monoclinic Ag3Cd2BiO6 [C2/m], -3% (010) biaxial strain; r2SCAN; lowest zone-centre optic mode frequency (negative when imaginary): 33.82 1/cm
theta-Al2O3, at 3 GPa; PBEsol; lowest zone-centre optic mode frequency (negative when imaginary): 185.8 1/cm; orientation-averaged phonon thermal conductivity at 300 K: 38.34 W/(m K); orientation-averaged phonon thermal conductivity at 300 K for isotopically pure material: 38.41 W/(m K); vs experiment: Al2O3 (hexagonal, R-3c) at ambient pressure: thermal conductivity 30 W/(m K)
triclinic Cd2PbS2Se [P1], using the Cd2HgS2Se cell parameters; PBEsol; lowest zone-centre optic mode frequency (negative when imaginary): 33.50 1/cm
orthorhombic Ni2Al [Cmc2_1], at 2.5 GPa; HSE06; lowest zone-centre optic mode frequency (negative when imaginary): 85.83 1/cm